Compound, Symmetry, Case, Functional, Remark, Result
Hf4S3Se3Te2, "Pm, monoclinic", -, PBE+D3(BJ), -, volume 24.9 Å^3/atom
TiV, P-6m2, -, r²SCAN, -, DOS near E_F (about ±0.2 eV) 1.586 states/eV per atom; Fermi-surface average of v_F 2.663 10⁵ m/s
Fe7Ni, C2/m, +0.8% uniaxial strain along [100], PBE, -, longest center-to-vertex distance in the Ni coordination polyhedron 2.494 Å; mean ε_trans -0.200 %
HfZrN2, P4/mmm, on the lattice of HfTiN2, PBE, without LO-TO splitting, ω_max(Γ) 607 cm⁻¹
CaCd4La, "F-43m, cubic", -, AM05, doubtful: it includes the strain energy of another functional's geometry, E_form -0.35 eV per atom
LuPdGe, "P63mc, hexagonal", -, AM05, -, volume 18.2 Å^3/atom
K2NaCl3, "I4/mmm, tetragonal", "-3% biaxial strain in the (001) plane, other dimensions held", HSE06@PBE, -, calculated VBM–CBM gap 6.34 eV
MnTiCl6, -, "atomically thin sheet, +1.2% biaxial strain in its plane", PBE, -, net magnetization 0.62 μB/atom